Calculated properties

DFT (PBEsol) gives aluminum incorporated on the cobalt sublattice (AlCo) in CoNiGe₂Si₂ [R3m] (1 in 4) (remark: doubtful) a substitution energy of 2.6 eV.
Measurements on ZrO2 (monoclinic, P21/c) find a mean surface energy of 3.4 J/m² (surface enthalpy, anhydrous surface, averaged over facets, calorimetry on nanoparticles). DFT (PBE) predicts that a (001) slab of anatase-type ZrO₂ (10.7 Å film) (remark: doubtful: it includes the strain energy of another functional's geometry) has a specific surface energy of 1.1 J/m^2.
When In2O3 (Ia-3) is measured, the electron affinity is 4.3 eV. DFT (PBE) gives a (0001) slab of rh-In₂O₃ (14.8 Å film) an E_vac − E_CBM of 5.2 eV.
r2SCAN+rVV10 gives a neutral iron vacancy (VFe) in tetragonal FeTe (32-atom cell) (remark: doubtful) a total spin moment per cell of 40.89 μB.
DFT (PBE) predicts that TaW₂Si₆ [Fmmm] has a unit-cell parameter a of 4.596 Å, a b-axis lattice constant of 7.967 Å and a lattice parameter c of 13.78 Å.
DFT (PBE) gives the (11-20) surface of CdSnTe2 [R-3m] (6.7 Å film) a work function Φ of 4.6 eV.
PW91 gives Y₄HfZr₃O₁₄ [R3̄m] (remark: doubtful: it includes the strain energy of another functional's geometry) a ΔH_mix relative to Y₂Hf₂O₇ (Fd3̄m) and Y₂Zr₂O₇ (Fd3̄m) of 0.166 meV atom⁻¹.
DFT (PBEsol) gives a (010) slab of ordered Mg₀.₅Zn₀.₅O [C2/m] (4.5 Å film) an E_vac − E_CBM of 4.3 eV.
DFT-LDA gives the (100) surface of Mg3ZnO4 [I4/mmm] (4.3 Å film) an ionisation energy of 5.2 eV.
LAK gives a sheet of AlGaSe2 (remark: doubtful: it includes the strain energy of another functional's geometry) a mixing energy relative to isostructural GaSe and AlSe sheets of -17.05 meV atom⁻¹.
DFT (PBE) predicts that a slab cut parallel to the (110) plane of TaB (about 11 Å thick, with Zr for the outermost Ta) has a D(E) averaged from about 0.2 eV below to about 0.2 eV above EF of 0.449 states/eV per atom.
rev-vdW-DF2 gives neutral antisite sulfur on the selenium sublattice (SSe) in ordered WS₁.₅Se₀.₅ [P3m1] (24-atom cell) an average nearest-neighbor outward relaxation at the defect site of -0.020 Å and a largest atomic shift in the host crystal of 0.020 Å.
DFT (PBE) predicts that Zr2OsCu [P4/mmm] (remark: without LO-TO splitting) has a highest Γ-point phonon frequency of 239 1/cm.
rVV10 gives W [Im-3m] a D(E) averaged from about 0.2 eV below to about 0.2 eV above EF of 0.445 states/eV per atom and an average vF of 8.159 10⁵ m/s.
DFT-LDA predicts that a (010) slab of Ti₂SnGeO₈ [Immm] (9.8 Å film) has an ionisation energy of 7.8 eV.
revPBE+D3(BJ) predicts that gallium incorporated on the aluminum sublattice (GaAl) in ordered AlAs₀.₅P₀.₅ [P4̄m2] (1 in 16) has a computed width of the largest electronic gap close to EF of 1.323 eV and a computed energy of the lowest unoccupied state relative to the highest occupied state of 1.323 eV.